Computed values

r²SCAN+rVV10 predicts that barium monogermanide (BaGe) in Cmcm (along: 0 1 0) has an ideal tensile strength of 2.6 GPa and a tensile strain at the peak stress of 12 %.